According to DFT-HSE06, MgSnO₂F₂ (Pca2₁) has a calculated direct band gap of 4.37 eV.